DFT-r2SCAN predicts that trigonal F₃₆Na₁₁RbRh₆ [P3] (remark: the magnetic order is undecided) has a largest site-resolved magnetic moment of 0.58 Bohr magnetons, a net magnetization of 0.00 T and a lowest energy among non-FM spin configurations, referenced to FM of -1 meV per magnetic atom.
a search for hops corrected in HSE06 (with a learned potential, which alone relaxed some or all structures) predicts that FeThO3 [Pnma] (ion: Cu, by: interstitial, directions: 1) has an Em (Cu_i, lowest-barrier path, HSE06) of 1.32 eV.
DFT-r2SCAN predicts that the (202̄1) facet of hexagonal Al₃C₃Pr [P6̄m2] (remark: may be polar) has a surface energy γ of 1.8 J m-2.
DFT-r2SCAN gives the (1 0 1) facet of orthorhombic FGdO₂Sr [Pnma] a surface energy γ of 0.9 J m-2.
r2SCAN+U gives the (101) surface of alpha-MoO3 [Pnma] an ionization energy of 9.1 eV. Experiment gives MoO3 (Pnma) an ionisation energy of 9.5 eV.
r2SCAN+rVV10 predicts that monoclinic O₂₄S₂Se₄Sn₃ [P2₁/c] has an enthalpy of formation of -1.1 eV per atom.
DFT-r2SCAN gives Ag24GaSi7O32 [R3] a crystal density of 6.66 g/cm^3, a formation energy ΔEcp relative to the most competing phases of 45 meV per atom, a cohesive energy (E_coh) of 4.18 eV per atom and a density of states at the Fermi level of 0.34 per eV per atom.
DFT-r2SCAN predicts that the (1 2 1̄) facet of monoclinic As₂O₇Zr [P2₁/c] has a surface energy γ of 0.7 J m-2.
the study of a defect in HSE06 (on r2SCAN's structures) predicts that a Vac_O center in triclinic HgO₃Ti [P1̄] has a donor ionisation energy EC − ED calculated with HSE06 of 1.15 eV and a depth of the deepest anion vacancy level from the nearest band edge (HSE06) of 1.15 eV.
DFT-r2SCAN predicts that monoclinic B₁₀Ni₉Pd₂ [C2/m] has a shear modulus of 101 GPa and a Young's modulus of 266 GPa.
DFT-r2SCAN gives Zr26N27 [Fm-3m] a volume per atom of 12 A^3/atom.
DFT-r2SCAN predicts that monoclinic Ga₂MgTe₄ [Pc] has a volume per atom of 33 A^3/atom.
DFT-PBEsol gives orthorhombic LuN₂Zr [Pmma] an enthalpy of formation of -1.9 eV per atom.
r2SCAN+U predicts that MnHfO3 [R3c] has a bulk elastic modulus of 186 GPa.
DFT-r2SCAN predicts that trigonal C₄Tl₆Zr₅ [P3̄m1] has a crystal density of 9.71 g/cm^3, a formation energy ΔEcp relative to the most competing phases of 42 meV per atom, a cohesive energy (E_coh) of 5.33 eV per atom and a density of states at the Fermi level of 0.32 per eV per atom.
r2SCAN+rVV10 predicts that Nd6CuW2O13Cl5 [P-1] has a bulk elastic modulus of 114 GPa.
DFT-r2SCAN predicts that the (0 1 0) facet of orthorhombic Bi₂O₆Te [P2₁2₁2₁] has an ionization energy of 5.8 eV.
DFT-HSE06 predicts that orthorhombic AgGa₁₁O₁₇ [Cmcm] has a calculated band gap Eg of 3.5 eV.
r2SCAN+U (on a learned potential's structures, which DFT didn't relax again where its forces were small, with any size correction from that potential's own relaxations) predicts that Y2CuO4 [Cmce] has a 3D O vacancy migration barrier of 1.24 eV.
r2SCAN, against HSE06's band edges gives a Vac_O center in rhombohedral O₁₃Y₂Zr₅ [R3] a depth of the defect's deepest level from the nearer band edge of 1.22 eV.
r2SCAN+rVV10 gives the (0001) surface of KNaNb2Te4 [P-3m1] an electron work function of 2.0 eV.
DFT-HSE06 predicts that rhombohedral BiNa₂NbO₆ [R3] has a calculated minimum direct band gap of 2.96 eV.
DFT-r2SCAN gives monoclinic Mg₂O₄Ti [P2/c] a shear modulus of 79 GPa and a Young's modulus of 203 GPa.
DFT-r2SCAN gives rhombohedral Co₃NiSn₆Te₆ [R3̄] (remark: the magnetic order is undecided) a net magnetic moment μ of 0.1 μ_B/atom.